First-principles data

| formula | symmetry | system | functional | remark | defect formation energy of the +2 charge state for E_F at the valence band edge [eV] | defect formation energy of the +1 charge state for E_F at the valence band edge [eV] | defect formation energy of the 0 charge state for E_F at the valence band edge [eV] |
|---|---|---|---|---|---|---|---|
| monoclinic ordered SnTe0.5S1.5 | No. 12 | missing S atom, site 8j at 0.22 0.25 0.67, in the growth that favours it most | r2SCAN+rVV10 with HSE06 band edges | further charges may be stable | -0.39 | 0.29 | 1.12 |